Calculated properties

the gas-phase dissociative ionization e⁻ + Te(NEt2)(OH) → Te(OH) + NEt2⁺ (rearranged) + 2 e⁻ by PBE0-D3(BJ)//ωB97X-D3(BJ) (remark: not checked against measurements) -> 0 K thermochemical threshold energy 7.06 eV
gas-phase dissociative ionization e⁻ + SiMe(NMe2)3 → SiMe(NMe2)2 + NMe2⁺ (rearranged) + 2 e⁻ by ωB97M-V//ωB97X-D3(BJ) (remark: not checked against measurements) -> 0 K thermochemical threshold energy 10.03 eV
the gas-phase dissociative electron attachment e⁻ + GaCl2(iPr-amd) → GaCl(iPr-amd)⁻ + Cl, iPr-amd: N,N'-diisopropylacetamidinato by r²SCAN-D4//ωB97X-D3(BJ) (remark: not checked against measurements) -> 0 K thermochemical threshold energy 2.79 eV
TeCl⁺ + NiPr$_{2}$ + 2e⁻ channel in electron ionization of gas-phase TeCl(NiPr$_{2}$) by B2GP-PLYP-D3(BJ)//ωB97X-D3(BJ) (remark: not checked against measurements) -> 0 K thermochemical threshold energy 10.87 eV
gas-phase dissociative ionization e⁻ + BMe2(tBu) → BMe(tBu)⁺ + CH3 + 2 e⁻ by ωB97M-V//ωB97X-D3(BJ) (remark: not checked against measurements) -> 0 K thermochemical threshold energy 10.13 eV
the gas-phase dissociative ionization e⁻ + Se(SMe)2 → Se(SMe) + SMe⁺ (rearranged) + 2 e⁻ by CCSD(T)//ωB97X-D3(BJ) (remark: not checked against measurements) -> 0 K thermochemical threshold energy 9.99 eV
gas-phase dissociative electron attachment e⁻ + Cr(CO)4(NCMe) → Cr(CO)3(NCMe)⁻ + CO, NCMe: acetonitrile by B2GP-PLYP-D3(BJ)//ωB97X-D3(BJ) (remark: not checked against measurements; the double hybrid and the other functionals disagree; spin-contaminated) -> 0 K thermochemical threshold energy 0.46 eV
MoF$_{5}$⁺ + hmds + 2 e⁻ channel of gas-phase electron-impact ionization of MoF$_{5}$(hmds), hmds: bis(trimethylsilyl)amido by ωB97M-V//ωB97X-D3(BJ) (remark: not checked against measurements) -> 0 K thermochemical threshold energy 12.55 eV
gas-phase dissociative ionization e⁻ + PtMe2(PMe3) → PtMe2 + PMe3⁺ + 2 e⁻ by PBE0-D3(BJ)//ωB97X-D3(BJ) (remark: not checked against measurements) -> 0 K thermochemical threshold energy 9.41 eV
gas-phase dissociative ionization e⁻ + La(NMe2)2(OH) → La(NMe2)2 + OH⁺ + 2 e⁻ by CCSD(T)//ωB97X-D3(BJ) (remark: not checked against measurements) -> 0 K thermochemical threshold energy 18.08 eV
gas-phase ion-pair formation e⁻ + Al(OH)(Me-amd)2 → Al(Me-amd)2⁺ + OH⁻ + e⁻, Me-amd: N,N'-dimethylacetamidinato by ωB97M-V//ωB97X-D3(BJ) (remark: not checked against measurements) -> 0 K thermochemical threshold energy 7.51 eV
gas-phase dissociative electron attachment e⁻ + GeCl2(PMe3) → GeCl(PMe3) + Cl⁻ by CCSD(T)//ωB97X-D3(BJ) (remark: not checked against measurements) -> 0 K thermochemical threshold energy 0.43 eV
gas-phase ion-pair formation e⁻ + SnH2(NMe2) → SnH2⁻ + NMe2⁺ (rearranged) + e⁻ by CCSD(T)//ωB97X-D3(BJ) (remark: not checked against measurements) -> 0 K thermochemical threshold energy 6.18 eV
electron-induced heterolysis Pt(O$_{2}$CH)$_{2}$ → Pt(O$_{2}$CH)⁺ + O$_{2}$CH⁻ in the gas phase by CCSD(T)//ωB97X-D3(BJ) (remark: not checked against measurements) -> 0 K thermochemical threshold energy 9.81 eV
gas-phase ion-pair formation e⁻ + MnCp(CO)(SMe2) → MnCp(SMe2)⁻ (as loosely held pieces) + CO⁺ + e⁻ by B2GP-PLYP-D3(BJ)//ωB97X-D3(BJ) (remark: not checked against measurements; spin-contaminated) -> 0 K thermochemical threshold energy 14.17 eV
the gas-phase dissociative electron attachment e⁻ + La(NHMe)3 → La(NHMe)2⁻ + NHMe by B2GP-PLYP-D3(BJ)//ωB97X-D3(BJ) (remark: not checked against measurements) -> 0 K thermochemical threshold energy 3.05 eV